When the surface reaction CCCCC_ads → CCCC_ads + C_ads at the Si-terminated (111) surface of NiSi2 is calculated with rev-vdW-DF2 (remark: this method missed its lab check; the surface itself rearranges), the activation barrier relative to the adsorbed reactant is 1.76 eV.
When the reaction O-H* + PH2(tBu) → O-PH(tBu)* + H2 (PH2(tBu) = (tert-butyl)phosphine) on amorphous SiO2 surface with an OH density of 4.1 nm⁻² (supercell area 1.45 nm², p_gas = 10 Pa) is calculated with transition-state theory on HSE06-D3(BJ)//r2SCAN+rVV10 (remark: r2SCAN+rVV10 missed its lab check on sticking probabilities; one patch of a glass that a learned potential made; the slab has a lower form; with estimated vibrations), the log10 of the net rate per site in s⁻¹ at 150 °C, ignoring competing reactions is -24.8, the log10 of the net rate per site in s⁻¹ at 250 °C, ignoring competing reactions is -20.4, the log10 of the net rate per site in s⁻¹ at 350 °C, ignoring competing reactions is -17.3 and the log10 of the net rate per site in s⁻¹ at 450 °C, ignoring competing reactions is -15.0.
We ran r2SCAN+rVV10 on wurtzite AlN with 16.7% Lu on the cation sublattice ((0001) film, biaxial strain ε = +2%, one quasi-random cation arrangement in an Al40Lu8N48 cell) (remark: not checked against measurements) and found that its static relative permittivity εr normal to c at constant strain is 8.93 and its static dielectric constant along c at fixed strain is 11.49.
When the second transition state in the aqueous cleavage of the Si-O bond of SiF-O at a corner of the cage Si4O6, whose other corners bear H (a cluster model of SiO2) by F⁻ (3 further explicit waters, etchant at 1 mol/L, associative path; at this point: Si-O breaks) is calculated with B3LYP-D4/C-PCM, the r(Si–O_leaving) is 2.358 angstrom and the imaginary-mode frequency νi (magnitude) is 179 cm⁻¹.
When the reaction Ru(tmm)(CO)3 → Ru(tmm)(CO)2* + CO (Ru(tmm)(CO)3 = tricarbonyl(trimethylenemethane)ruthenium) on amorphous TiO2 surface with an OH density of 4.1 nm⁻² (supercell area 1.46 nm², p_gas = 10 Pa) is calculated with transition-state theory on HSE06-D3(BJ)//r2SCAN+rVV10 (remark: r2SCAN+rVV10 missed its lab check on sticking probabilities; a lower path may exist; one patch of a glass that a learned potential made; with estimated vibrations), the log10 of the net rate per site in s⁻¹ at 150 °C, ignoring competing reactions is -11.0, the log10 of the net rate per site in s⁻¹ at 250 °C, ignoring competing reactions is -9.1, the log10 of the net rate per site in s⁻¹ at 350 °C, ignoring competing reactions is -7.8 and the log10 of the net rate per site in s⁻¹ at 450 °C, ignoring competing reactions is -6.8.
We ran PBE0-D3(BJ)//ωB97X-D3(BJ) on gaseous TaOF2 (name: difluorooxotantalum) (remark: not checked against measurements) and found that its vertical ionisation energy (VIE) is 9.59 eV, its ionization energy (adiabatic) is 9.00 eV, its vertical first electron affinity is 1.70 eV, its AEA is 1.70 eV and its vertical detachment energy of the anion is 1.80 eV.
We ran r2SCAN+rVV10 on a free-standing (110) film of 8 cation layers cut from monoclinic (P21/c) Hf0.5Zr0.5O2 (Hf and Zr in alternate planes, bare) (remark: not checked against measurements) and found that its effective co-ordination number of cation layer 7, counting inwards from the face whose vacuum level is higher is 6.5 and its effective co-ordination number of cation layer 8, counting inwards from the face whose vacuum level is higher is 5.3.
We ran r2SCAN+rVV10 on one Se atom on free-standing graphene with a single C vacancy (remark: only between two bound sites, not for getting free) and found that its zero-point correction to the barrier to pass through the sheet from where it lands is 0.00 eV.
When an In atom (with a share of the trapped electrons; neighbours O at 2.10, 2.16 and 2.29 Å; nearest metal Ga at 2.80 Å; 1.72 Å from the defect) at an O vacancy holding one H (charge -1; as H on metal; the missing O was bonded to 1 In, 1 Ga and 1 Zn; nearest metals In at 1.7 Å, Ga at 1.8 Å, Zn at 2.1 Å, Zn at 2.8 Å and Ga at 3.1 Å) in a-InGaZnO4 (cooling rate 3 K/ps) is calculated with r2SCAN (remark: such values missed their lab check, which had only other elements; a learned potential made the glass; metals trap two of the electrons, and in HSE06 such forms are almost never as stable as charge +1), the ¹¹⁵In NMR quadrupolar coupling parameter C_Q is -302 MHz and the asymmetry ηQ of the quadrupole coupling tensor is 0.38.
We ran ωB97M-V//ωB97X-D3(BJ) on gaseous InH2(NiPr2) (name: (diisopropylamido)dihydridoindium) (remark: not checked against measurements) and found that its vertical ionisation energy (VIE) is 7.55 eV, its ionization energy (adiabatic) is 6.98 eV, its AEA is 0.44 eV and its vertical detachment energy of the anion is 1.20 eV.
We ran RPBE//rev-vdW-DF2 on the net deposition reaction TiCl4 (g) + 4⁄3 Si3H8 (g) -> TiSi2 (s) + 2 SiCl2 (g) + 16⁄3 H2 (g) (remark: this method missed its lab check, putting depositions too far uphill) and found that its electronic energy of reaction is 2.67 eV, its free energy of reaction, ΔGr, at 200 °C and a partial pressure of 1 bar for each gas is -0.27 eV, its free energy of reaction, ΔGr, at 300 °C and a partial pressure of 1 bar for each gas is -0.82 eV and its free energy of reaction, ΔGr, at 400 °C and a partial pressure of 1 bar for each gas is -1.37 eV.
When the aqueous species Zn(C3H4N2)(H2O)5²⁺ (octahedral, singlet, ligand bound by 1 ring N, protonated at ring N; ligand, in any protonation state: imidazole) is calculated with ωB97M-V/SMD//B3LYP-D4 with no outer waters, the Wiberg bond order between zinc and the coordinated ring nitrogen is 0.18, the lowest Wiberg index between zinc and an aqua ligand is 0.10 and the maximum zinc–water bond order (Wiberg) is 0.11.